Simulation summary

When Co₂Cu₂Ni₃ in No. 8 is calculated with HISS, the net spin moment is 0.9 μ_B/atom.